First-principles data

We ran r²SCAN with HSE06 band edges on orthorhombic F1 S1 Sr1 in #64 and found that its Fermi-level limit for hole doping measured upward from the top of the valence band is -1.03 eV and its n-type pinning energy below the conduction band minimum is 1.64 eV.
When orthorhombic Ca3 Mg1 O4 in #65 is calculated with r²SCAN with HSE06 band edges (remark: only lower bounds), the Fermi-level limit for hole doping measured upward from the top of the valence band is 0.23 eV and the n-type pinning energy below the conduction band minimum is 0.90 eV.
We ran r²SCAN+rVV10 with HSE06 band edges on ScInSe2 in R3m and found that its Fermi-level limit for hole doping measured upward from the top of the valence band is -0.74 eV and its n-type pinning energy below the conduction band minimum is 0.40 eV.
We ran r²SCAN with HSE06 band edges on 8H-SiC in #186 (remark: only lower bounds) and found that its Fermi-level limit for hole doping measured upward from the top of the valence band is -0.64 eV and its n-type pinning energy below the conduction band minimum is -1.82 eV.
When beta-TeO3 is calculated with r²SCAN with HSE06 band edges (remark: only lower bounds), the Fermi-level limit for hole doping measured upward from the top of the valence band is 1.11 eV and the n-type pinning energy below the conduction band minimum is -2.07 eV.
We ran r²SCAN with HSE06 band edges on monoclinic Bi2 O9 Sr4 in #14 and found that its Fermi-level limit for hole doping measured upward from the top of the valence band is 2.04 eV.
We ran r²SCAN with HSE06 band edges on Mg2GeO4 in Imma and found that its Fermi-level limit for hole doping measured upward from the top of the valence band is 2.09 eV and its n-type pinning energy below the conduction band minimum is 0.45 eV.
We ran r²SCAN with HSE06 band edges on double perovskite La2MgGeO6 and found that its Fermi-level limit for hole doping measured upward from the top of the valence band is 1.25 eV and its n-type pinning energy below the conduction band minimum is 2.06 eV.
We ran r²SCAN with HSE06 band edges on Ba2PtZrO6 in Fm-3m (remark: only lower bounds) and found that its Fermi-level limit for hole doping measured upward from the top of the valence band is -0.33 eV and its n-type pinning energy below the conduction band minimum is 1.02 eV.
When α-P3N5 in #15 is calculated with r²SCAN with HSE06 band edges, the Fermi-level limit for hole doping measured upward from the top of the valence band is 0.10 eV and the n-type pinning energy below the conduction band minimum is 0.95 eV.
When tetragonal Ga1 O6 Sr2 Ta1 in #87 is calculated with r²SCAN with HSE06 band edges, the Fermi-level limit for hole doping measured upward from the top of the valence band is 1.59 eV and the n-type pinning energy below the conduction band minimum is 1.44 eV.
When monoclinic Li3 O6 Sb1 Zn2 in #12 is calculated with r²SCAN with HSE06 band edges, the Fermi-level limit for hole doping measured upward from the top of the valence band is 1.37 eV and the n-type pinning energy below the conduction band minimum is 1.73 eV.